Calculations on V2Ta2GeSi7 (#44) with GGA-PBE yield a formation energy of -0.34 eV/atom.

With GGA-PBEsol, we obtain for BaCuGaP2 (I-4m2) a formation energy of -0.62 eV/atom.

With GGA-PBE, we obtain for ZnTl2SiS4 (#12) a formation energy of -0.43 eV/atom.

With revPBE, we obtain for HfSnSiO6 (#17) (P2221 ordered phase, 0% dissimilar pairs) a formation energy of -2.22 eV/atom.

Calculations on ZrHfSe4 (#65) with SCAN yield a formation energy of -1.36 eV/atom.

With AM05, we obtain for a nanosheet of VHfS2Se2 (remark: doubtful: it includes the strain energy of another functional's geometry) a formation energy of -1.08 eV/atom.

With SevenNet-0 (machine-learned potential), we obtain for NbPbSr2O6 (#123) a formation energy of -2.26 eV/atom.

Calculations on a nanosheet of GaGe2SbS5 with r²SCAN yield a formation energy of -0.30 eV/atom.

Calculations on ZnSr2TeO6 (#12) with GGA-PBEsol yield a formation energy of -2.12 eV/atom.

With MACE-MPA-0 (machine-learned potential), we obtain for WSeTe (P63mc) (remark: doubtful: it includes the strain energy of another functional's geometry) a formation energy of -0.32 eV/atom.

Calculations on Cu3Cd3S5Se (#8) with PET-OMat-S (machine-learned potential) yield a formation energy of -0.33 eV/atom.

Calculations on InBNP (P3m1) with GGA-PBE yield a formation energy of -0.14 eV/atom.